## gas-phase formation of CH3N(CH3)SiH2SiHCl2 and H2 from SiH3N(CH3)2 and SiH2Cl2 by silylation
ωB97M-V//ωB97X-D3(BJ) results
remark: not checked against measurements
enthalpy of activation at 298 K (singlet pathway, from separated reactants): 223.2 kJ/mol

## gas-phase formation of Mo(SiHCl2)Cl4 and HCl from MoCl5 and SiH2Cl2 by silylation
r2SCAN-D4//ωB97X-D3(BJ) (ωB97X-V for some structures) results
remark: not checked against measurements
ΔH‡(298 K) relative to separated reactants on the doublet surface: 80.7 kJ/mol

## gas-phase reaction S(OiPr)2 → SH(OiPr) + Me2CO
ωB97M(2)//PBE0-D3(BJ) results
remark: not checked against measurements
one-step activation enthalpy at 298 K: 217.3 kJ/mol

## addition reaction MoO2Cl2 + HCl → MoO(OH)Cl3 in the gas phase
PBE0-D3(BJ)//ωB97X-D3(BJ) results
remark: not checked against measurements; part of the path wasn't followed, so the barrier may be higher
enthalpy of activation at 298 K (singlet pathway, from separated reactants): 51.2 kJ/mol